DFT results

Task: estimate the r2SCAN with HSE06 band edges result for a NiGe/GaN (0001) Schottky junction (remark: this method failed its lab check).
Answer: electron barrier 1.02 eV and hole barrier 2.14 eV

Q: What does r2SCAN+rVV10 give for the Re (10-11)/TiP2S6 (100) interface?
A: The shortest distance across is 2.26 Å and the interface dipole is -0.18 eV.

Task: estimate the r2SCAN+rVV10 with HSE06 band edges result for the PbS (100)/Cu2CdGeSe4 (001) heterojunction.
Answer: valence offset (film less substrate) 0.14 eV

Task: estimate the r2SCAN+rVV10 with HSE06 band edges result for a Nb (110)/RbBr (100) Schottky contact (remark: this method failed a lab check: a barrier's change between two metals on one substrate).
Answer: electron barrier 0.73 eV and hole barrier 4.63 eV

Q: What does r2SCAN+rVV10 give for Be (0001) on K-terminated KMgF3 (001) (remark: this method failed a lab check: a work of adhesion's change between two substrates)?
A: The work of separation is 0.24 J/m², the work of adhesion (at most twice the metal's surface energy) is 0.24 J/m² and the contact angle is 152 degrees.

Q: What does r2SCAN+rVV10 give for Pd (001) on BaO-terminated BaSnO3 (001) (remark: this method failed a lab check: a work of adhesion's change between two substrates)?
A: The work of separation is 1.02 J/m², the work of adhesion (at most twice the metal's surface energy) is 1.02 J/m² and the contact angle is 121 degrees.

Q: What does DFT (r2SCAN) give for CoMg on amorphous HfO2 (remark: a learned potential made the glass; this method failed a lab check: effective work function on HfO₂)?
A: The effective work function is 3.222 eV.

Q: What does HSE06 with spin–orbit coupling give for the junction between CdS and HgZnSe (43.75% Hg) grown on InP(001)?
A: The electron barrier from the first layer into the second is -0.327 eV, the hole barrier from the first layer into the second is -0.779 eV, the calculated first layer's gap is 2.092 eV and the calculated second layer's gap is 0.986 eV.

Q: What does DFT (r2SCAN) give for RhTe on c-BN(110)?
A: The interface energy is 2.82 J/m².

Q: What does r2SCAN with HSE06 band edges give for crystalline Zr on amorphous HfSiO4 with 7 O/nm² between them (remark: a learned potential made the glass; doubtful)?
A: The hole barrier is 4.81 eV.

Task: estimate the r2SCAN+rVV10 with HSE06 band edges result for Sb (0001) on PbF2 (110).
Answer: electron barrier 2.63 eV

Q: What does r2SCAN+rVV10 give for the Ca(OH)2 (0001)/InSe monolayer interface (remark: this method missed its lab check)?
A: The electronic permittivity of the film along the normal is 2.49.